First-principles data

We ran PET-MAD-S 1.6 (machine-learned potential) on BaSrCl4 (P4/mmm) and found that its atomic volume is 30.6 Å3/atom.